r2SCAN meta-GGA predicts that orthorhombic Pu-Ga compound PuGa [Immm, orthorhombic] has an imaginary part of the interband dielectric function at 3 eV of 14 and an imaginary part of the interband dielectric function at 5 eV of 8.5.

r2SCAN+rVV10 gives monoclinic Ra₄SbBr₄ [C2/m, monoclinic] an electronic density of states N(EF) with SO coupling of 0.44 per eV per atom.